Hf₃Ta₄C₇ (hafnium tantalum carbide) in R3̄m, B dopant on a C site (B_{C}) (site 4 of 4), 14.3% B substitution | DFT-r2SCAN | density of states within about 0.4 eV of the Fermi level 0.240 states/eV per atom
ordered PuSb₀.₅P₀.₅ in P4/mmm | optB88-vdW | density of states within about 0.4 eV of the Fermi level 2.778 states/eV per atom | spin polarisation near the Fermi level 96.29 % | largest spin moment on one atom 4.957 μB
Ti₆GeSi₂ in P31m | DFT-PBEsol | density of states within about 0.4 eV of the Fermi level 0.718 states/eV per atom
ordered TiCl₁.₅I₁.₅ in Amm2, neutral antisite Cl on the I sublattice (Cl_{I}) (site 1 of 2), simulation box of 32 atoms | r2SCAN+D3(BJ) | density of states within about 0.4 eV of the Fermi level 0.433 states/eV per atom | net spin moment of the cell 0.001 μB | largest spin moment on one atom 0.004 μB
Ta-Ru compound TaRu₅ in C2/c | vdW-DF3-opt1 | density of states within about 0.4 eV of the Fermi level 1.000 states/eV per atom
WRuNi2Si5 in C2 | DFT-PBEsol | density of states within about 0.4 eV of the Fermi level 0.372 states/eV per atom
Fe7Co in Pmmm | vdW-DF2 | density of states within about 0.4 eV of the Fermi level 0.940 states/eV per atom | spin polarisation near the Fermi level 17.43 % | largest spin moment on one atom 2.506 μB
Ru-Co-Ni-Al compound Ru₂CoNi₃Al₆ in P3m1, neutral antisite Al on the Ru sublattice (Al_{Ru}) (next to 8 Al, 3 Ni and 3 Ru), simulation box of 48 atoms | HSE03 | density of states within about 0.4 eV of the Fermi level 0.320 states/eV per atom
ScCoRhSn in Pmmm | AM05 | density of states within about 0.4 eV of the Fermi level 0.585 states/eV per atom | spin polarisation near the Fermi level 3.26 % | largest spin moment on one atom 0.761 μB
Sr-La-Al compound SrLa₃Al₈ in Cm, neutral antisite La on the Al sublattice (La_{Al}) (site 1 of 4), simulation box of 36 atoms | AM05 | density of states within about 0.4 eV of the Fermi level 0.577 states/eV per atom
CsAgCl₃ (cesium silver chloride) in I4/mmm, neutral Ag vacancy (V_{Ag}) (6-fold site), simulation box of 40 atoms | DFT-HSE06 | density of states within about 0.4 eV of the Fermi level 0.240 states/eV per atom
TiPd2 in I4/mmm, In substituting for Pd, 1 in 18 | rVV10 | density of states within about 0.4 eV of the Fermi level 0.606 states/eV per atom
La-Gd-Cd compound LaGd₃Cd₁₂ in P6̄m2 | DFT-HSE06 | density of states within about 0.4 eV of the Fermi level 0.458 states/eV per atom | spin polarisation near the Fermi level -6.99 % | largest spin moment on one atom 7.252 μB
FeZn2Al4Ga2 in Amm2 | MS-B86bl | density of states within about 0.4 eV of the Fermi level 0.409 states/eV per atom
TiMoAlN (titanium molybdenum aluminum nitride) in P6₃mc, W dopant on a Mo site (W_{Mo}), 1-in-8 replacement | optB88-vdW | density of states within about 0.4 eV of the Fermi level 0.596 states/eV per atom
Ca-Pt-In-Sn compound Ca₂Pt₂In₃Sn in Cm, Zr dopant on a Ca site (Zr_{Ca}) (next to 8 In, 3 Pt and 2 Sn), 1-in-8 replacement | DFT-r2SCAN | density of states within about 0.4 eV of the Fermi level 0.349 states/eV per atom
Mg3NiIn3Ge2 in P31m | GAM | density of states within about 0.4 eV of the Fermi level 0.387 states/eV per atom
Zr-Fe compound ZrFe in Pm3̄m, neutral interstitial H atom (Hᵢ), simulation box of 32 atoms | DFT-r2SCAN | density of states within about 0.4 eV of the Fermi level 0.839 states/eV per atom | spin polarisation near the Fermi level -28.18 % | largest spin moment on one atom 1.642 μB
ZrTiNi₂Ge₄ (zirconium titanium nickel germanide) in P4mm, Bi dopant on a Ge site (Bi_{Ge}) (site 1 of 3), 1-in-16 replacement | r2SCAN+rVV10 | density of states within about 0.4 eV of the Fermi level 0.652 states/eV per atom
La-Ni-Al compound La₃NiAl₅ in P6̄2m, Sn dopant on an Al site (Sn_{Al}) (6-fold site), 10% Sn substitution | DFT-r2SCAN | density of states within about 0.4 eV of the Fermi level 0.574 states/eV per atom
Hf4AlC2Te in P-6m2, neutral Hf vacancy (site 1 of 2), 32-atom cell | DFT-HSE06 | density of states within about 0.4 eV of the Fermi level 0.249 states/eV per atom
MgNi₅AsP in C2/c | DFT-PBEsol | density of states within about 0.4 eV of the Fermi level 0.593 states/eV per atom | highest zone-centre vibration of the computed cell 441.7 cm⁻¹ | energy of mixing from MgNi5P2 and MgNi5As2 in the Immm structure 5.722 meV/atom
face-centered cubic metallic rhodium, substitutional Al (Al_{Rh}), 1-in-27 replacement | HSEsol | density of states within about 0.4 eV of the Fermi level 0.857 states/eV per atom
La2AuZn4Al3 in P-4m2, neutral Au-on-Zn antisite (site 1 of 3), 30-atom cell | DFT-PBEsol | density of states within about 0.4 eV of the Fermi level 0.530 states/eV per atom